Computed values

Within DFT-r2SCAN, SrAu2S2 in I41/amd is found to have a modulus of elasticity in shear of 14 GPa and a Young's modulus E of 37 GPa.
Within DFT-PBEsol, PaC in Fm-3m is found to have a modulus of elasticity in shear of 82 GPa and a Young's modulus E of 215 GPa.
Al$_{16}$Rh$_{7}$Zr$_{6}$ in Fm$\bar{3}$m was studied in DFT-r2SCAN, where its mean atomic volume equals 15.9 Å³ per atom.
O$_{5}$PW in Pna2$_{1}$ was studied in r2SCAN+U, where its lowest optic-mode frequency ω$_{opt}$,min equals 13 1/cm.